DFT results

Within PW91, HfZrRe2Si2 (space group P-62m) is found to have a density of states within about 0.4 eV of the Fermi level of 0.261 states/eV per atom. Within PBE, Ni2Pd (space group P-3m1, #164) is found to have a formation energy of 0.07 eV/atom. A sheet of ordered Hf0.5Zr0.5SeTe was studied in r2SCAN, where its density of states within about 0.2 eV of the Fermi level equals 0.116 states/eV per atom. Within PBEsol, CdCaS2O8 (space group Amm2, #38) (-1.2% [100] uniaxial strain) (remark: doubtful) is found to have a hole mass (harmonic mean over directions) of 3.040 m_e. BaPbGe2O6 (space group P4/mmm) was studied in PBEsol, where its formation energy equals -1.82 eV/atom. NbAuP2 (space group R-3m, #166) (in the AgNbP2 lattice) was studied in PBEsol, where its density of states within about 0.2 eV of the Fermi level equals 0.417 states/eV per atom and its mean Fermi velocity equals 3.611 10⁵ m/s. Within PBE, SnSiO4 (space group C2221) (+0.8% uniaxial strain along [100]) is found to have a longest distance from Si to its first shell of neighbours of 1.643 Å and a mean transverse strain of -0.182 %. Ti2Sr2Sb2OF2 (space group I4/mmm, #139) was studied in SevenNet-0 (machine-learned potential), where its formation energy equals -2.25 eV/atom.